Crystal; Space group; Case; Method; Remark; Result
MoSSe; P-3m1; sheet, 2 layers; PBE+D3(BJ); doubtful; electron affinity 4.94 eV
ordered Si0.5Ge0.5; Cm, #8; substitutional bismuth impurity at the germanium site (Bi_Ge) (next to 1 Ge and 3 Si), -1% biaxial strain in the (10-10) plane (cubic {211}), 1 in 27 substituted; PET-OMAD-S (machine-learned potential); -; substitution energy 1.45 eV